{"formula": "RhH(PF₃)₂* + H* -> Rh(PF₃)₂* + H₂* on Rh (111)", "xc": "harmonic transition-state theory on rev-vdW-DF2", "remark": "this method missed its lab check on barriers; a bond is so stretched that an adsorbate may be little more than its pieces; a ligand is bound by another atom than usual; the barrier may be far too high, as the path may not begin at the reactant's lowest pose; no saddle was found on the path", "log10 k_fwd (s⁻¹ per site, unit coverages) at 200 °C": 5.4, "log10 k_fwd (s⁻¹ per site, unit coverages) at 300 °C": 7.6, "log10 k_fwd (s⁻¹ per site, unit coverages) at 400 °C": 9.2}
{"formula": "conversion of adsorbed Ru(acac)3 and adsorbed atomic oxygen into adsorbed Ru(CH₃C(O)CHC(CH₂)O)(acac)2 and adsorbed OH on Ru(10-11)", "case": "acac: acetylacetonate", "xc": "harmonic transition-state theory on rev-vdW-DF2", "remark": "this method missed its lab check on barriers; close to its periodic image, so may depend on the cell's size; the barrier may be too low, as DFT didn't follow the whole path", "log10 k_fwd (s⁻¹ per site, unit coverages) at 200 °C": 3.2, "log10 k_fwd (s⁻¹ per site, unit coverages) at 300 °C": 4.9, "log10 k_fwd (s⁻¹ per site, unit coverages) at 400 °C": 6.1, "log10 of the reverse rate coefficient in s⁻¹ per surface site at 300 °C, for unit coverages of the reacting species": 4.4}
{"formula": "dissociation of adsorbed BHCl₂ into adsorbed BHCl and Cl on Mo(111)", "xc": "harmonic transition-state theory on r2SCAN+rVV10//rev-vdW-DF2", "remark": "the same calculation in rev-vdW-DF2 missed its lab check on barriers; a reactant or product has no intact minimum; further bonds break past the saddle", "log10(kf/s⁻¹) at 200 °C": 11.9, "log10(kf/s⁻¹) at 300 °C": 12.1, "log10(kf/s⁻¹) at 400 °C": 12.2, "log10 of the reaction probability per gas-surface collision at 300 °C": 0.0}
{"formula": "splitting of chemisorbed MoOCl₃ into adsorbed MoCl₃ and an oxygen adatom on Si-terminated MoSi₂(112) with the tetragonal structure", "xc": "harmonic transition-state theory on RPBE//rev-vdW-DF2", "remark": "the saddle has no imaginary mode on a rigid slab; it probably has a faster way to split", "log10(kf/s⁻¹) at 200 °C": 8.0, "log10(kf/s⁻¹) at 300 °C": 8.8, "log10(kf/s⁻¹) at 400 °C": 9.4, "log10 of the reverse rate coefficient in s⁻¹ per surface site at 300 °C, for unit coverages of the reacting species": -2.4, "log10 of the reaction probability per gas-surface collision at 300 °C": 0.0}
{"formula": "IrAl(110), Al/Ir-terminated: CH* → C* + H*", "xc": "harmonic transition-state theory on RPBE//rev-vdW-DF2", "remark": "the surface itself rearranges", "log10(kf/s⁻¹) at 200 °C": -2.8, "log10(kf/s⁻¹) at 300 °C": 0.0, "log10(kf/s⁻¹) at 400 °C": 1.9, "log10 of the reverse rate coefficient in s⁻¹ per surface site at 300 °C, for unit coverages of the reacting species": 4.4}
{"formula": "the reaction Ti(N(CH3)2)3* → Ti(N(CH3)2)2* + N(CH3)2* on Si-terminated C54-TiSi2(111)", "xc": "harmonic transition-state theory on optB88-vdW//rev-vdW-DF2", "remark": "the same calculation in rev-vdW-DF2 missed its lab check on barriers; no saddle, as the path falls straight to the products", "log10(kf/s⁻¹) at 200 °C": 9.8, "log10(kf/s⁻¹) at 300 °C": 10.2, "log10(kf/s⁻¹) at 400 °C": 10.6, "log10 of the reverse rate coefficient in s⁻¹ per surface site at 300 °C, for unit coverages of the reacting species": 8.1}